Computed values

When KSr2Ca3 in P4/mmm is calculated with PBEsol, the phonon-limited resistivity at 300 K is 20.2 μΩ cm.
We ran r2SCAN on MgScHf in P3m1 (remark: doubtful) and found that its phonon-limited resistivity at 300 K is 138.5 μΩ cm.
When YRu6P4 in P-6m2 is calculated with r2SCAN, the phonon-limited resistivity at 300 K is 37.7 μΩ cm.
We ran PBEsol on Sr2CuGa3 in Pmm2 and found that its phonon-limited resistivity at 300 K is 38.7 μΩ cm.